ZnHfN2 (P3m1), carriers: holes / HSE06 with spin-orbit coupling where it matters, averaged at 300 K, over all directions / mean hole mass in HSE06 0.59 mₑ
MgHfN2 (R-3m) / HSE06 with spin-orbit coupling where it matters, averaged at 300 K, over all directions / mean hole mass in HSE06 0.78 mₑ